{"compound": "ZrTi2VSi4", "space_group": "Pmmm, #47", "system": "at 12 GPa", "method": "r2SCAN+D3(BJ)-ATM", "volume [Å^3/atom]": 13.6}